Simulation summary

The reaction O-WCl4* + H2S → O-WCl3(SH)* + HCl (co-reactant's ligand exchange; following O-H* + WCl5 → O-WCl4* + HCl; the grafted W is bonded to one O and one OH of the surface) on α-cristobalite SiO2(101) with 4.9 Q3 silanols (single Si-OH) per nm² (1.63 nm² simulation cell) was studied in r2SCAN+rVV10 (remark: the saddle may be that of another motion), where its transition-state interatomic distance of the W–S bond made in the reaction equals 2.37 Å, its transition-state interatomic distance of the H–O bond made in the reaction equals 0.98 Å, its transition-state interatomic distance of the H–Cl bond made in the reaction equals 1.31 Å, its R(S-H) in the transition-state geometry, bond broken equals 2.25 Å, its R(O-H) in the transition-state geometry, bond broken equals 2.41 Å and its R(W-Cl) in the transition-state geometry, bond broken equals 2.69 Å.